r²SCAN gives Sc4SnC2S (P-6m2) a bulk modulus of 113 GPa.